First-principles data

Task: estimate the transition-state theory on r²SCAN+rVV10 (no better than guessing on published processes) result for the initial uptake of MoCl5 after the inhibitor methanesulfonic acid (100 Pa; a layer with a one-molecule gap in each cell wherever it stays) on bare Mo(110) versus amorphous Si3N4 with 4.3 NH2 and 4.3 NH per nm² (precursor at 10 Pa) (remark: this method missed its lab check on sticking probabilities; first steps on ideal surfaces, not a film's selectivity; one patch of a glass that a learned potential made; the slab has a lower form; this approach missed its lab check on selectivity; uptake on Mo(110) is rough; uptake on Si3N4 is rough).
Answer: log10 of the uptake rate on Mo(110) over that on Si3N4 (250 °C) 5.4, log10 of the uptake rate on Mo(110) over that on Si3N4 (400 °C) 4.6 and log10 of the uptake rate on Mo(110) over that on Si3N4 (550 °C) 4.2